First-principles data

Compound; Symmetry; Functional; Computed minimum vertical band gap [eV]
Na2Ga2O2SSe; Pm; GGA-PBEsol; 2.357